Computed values

a 5-atom Au cluster on θ-TaN(0001), with a full layer of NH in the places of the next N, lowest form found, unreacted with the surface by r²SCAN+rVV10 (remark: this method missed its lab check; a larger cell may hold a lower, longer shape; the program warned about an electronic state; the slab's magnetism may be an artefact; an idealized termination) => E_b = [n E_adatom/slab − E_cluster/slab − (n − 1) E_slab]/n 1.04 eV, E_(N−1) + E_1 − E_N (adsorbed clusters and isolated adatom) 1.35 eV, energy per atom relative to the bulk metal 1.47 eV, average binding energy per atom of the supported cluster, free-atom reference (positive = bound) 2.35 eV, dissociation energy into adsorbed 3-atom and 2-atom clusters 1.32 eV
3-atom Ti cluster on α-SiO2(101) (cristobalite) with a surface F density of 4.9 nm⁻², most stable structure located, not reacted with the substrate by rev-vdW-DF2 (remark: the same calculation in r2SCAN+rVV10 missed its lab check; rests on an intact structure that is metastable against reacting with the surface) => E_b = [n E_adatom/slab − E_cluster/slab − (n − 1) E_slab]/n 2.47 eV, E_(N−1) + E_1 − E_N (adsorbed clusters and isolated adatom) 3.17 eV, energy per atom relative to the bulk metal 2.64 eV, average binding energy per atom of the supported cluster, free-atom reference (positive = bound) 2.74 eV
5-atom In cluster on the bare TiN(100) surface, most stable structure located, not reacted with the substrate by r²SCAN+rVV10 (remark: this method missed its lab check; a larger cell may hold a lower, longer shape) => E_b = [n E_adatom/slab − E_cluster/slab − (n − 1) E_slab]/n 0.59 eV, E_(N−1) + E_1 − E_N (adsorbed clusters and isolated adatom) 0.44 eV, average binding energy per atom of the supported cluster, free-atom reference (positive = bound) 2.51 eV, dissociation energy into adsorbed 3-atom and 2-atom clusters 0.67 eV
cluster of 6 Bi atoms on Si(111) terminated by a single H on each top Si atom, most stable structure located, not reacted with the substrate by PBEsol (remark: the same calculation in r2SCAN+rVV10 missed its lab check; rests on an intact structure that is metastable against reacting with the surface) => E_b = [n E_adatom/slab − E_cluster/slab − (n − 1) E_slab]/n 2.29 eV, E_(N−1) + E_1 − E_N (adsorbed clusters and isolated adatom) 2.94 eV
cluster of 3 Sb atoms on adsorbate-free tetragonal W2N(001) isostructural with β-Mo2N, most stable structure located, not reacted with the substrate by r²SCAN+rVV10 (remark: this method missed its lab check; the slab's magnetism may be an artefact; the surface is metastable, as it has a lower form) => E_b = [n E_adatom/slab − E_cluster/slab − (n − 1) E_slab]/n -0.82 eV, E_(N−1) + E_1 − E_N (adsorbed clusters and isolated adatom) -0.15 eV, average binding energy per atom of the supported cluster, free-atom reference (positive = bound) 4.30 eV
a 5-atom In cluster on bare MgO(100), lowest form found, unreacted with the surface by PBEsol (remark: the same calculation in r2SCAN+rVV10 missed its lab check) => E_b = [n E_adatom/slab − E_cluster/slab − (n − 1) E_slab]/n 1.14 eV, E_(N−1) + E_1 − E_N (adsorbed clusters and isolated adatom) 0.91 eV, average binding energy per atom of the supported cluster, free-atom reference (positive = bound) 1.91 eV, dissociation energy into adsorbed 3-atom and 2-atom clusters 1.82 eV
2-atom Ta cluster on the bare InP(110) surface, lowest energy found, reactions with the surface allowed by rev-vdW-DF2 (remark: the same calculation in r2SCAN+rVV10 missed its lab check; an atom lies within the surface; it reacts with the surface, and a lower structure may well be missing) => E_b = [n E_adatom/slab − E_cluster/slab − (n − 1) E_slab]/n 0.91 eV, energy per atom relative to the bulk metal 1.35 eV, average binding energy per atom of the supported cluster, free-atom reference (positive = bound) 6.91 eV
3-atom Rh cluster on bare bixbyite In2O3(111), lowest energy found, reactions with the surface allowed by PBEsol (remark: the same calculation in r2SCAN+rVV10 missed its lab check; it reacts with the surface, and a lower structure may well be missing) => E_b = [n E_adatom/slab − E_cluster/slab − (n − 1) E_slab]/n 0.97 eV, energy per atom relative to the bulk metal 1.96 eV, average binding energy per atom of the supported cluster, free-atom reference (positive = bound) 4.72 eV